DFT results

We ran PBEsol on VSn2O6 (P42/mnm) (lattice fixed to that of MoSn2O6) and found that its net magnetic moment μ is 0.11 μB/atom.